Computed values

(0001) surface of β-Si₃N₄ covered by 6.0 NH₂ and 6.0 NH per nm², reaction N-H* + MoF6 → N-MoF5* + HF (first ligand exchange), cell cross-section 1.50 nm² parallel to the surface
functional: r2SCAN+rVV10
d(Mo–N) at the TS (bond formed): 1.98 Å
d(N–H) at the TS (bond cleaved): 1.34 Å
d(Mo–F) at the TS (bond cleaved): 2.42 Å
minimum possible magnitude of the imaginary frequency at the saddle point: 495 cm-1